First-principles data

We ran HSE06 hybrid DFT on CdZnGe2As4 (space group I-4) and found that its mean atomic volume is 24.0 Å³/atom.

We ran r2SCAN meta-GGA on AgCuAl2Te4 (space group I-4, tetragonal) and found that its mean atomic volume is 29.0 Å³/atom.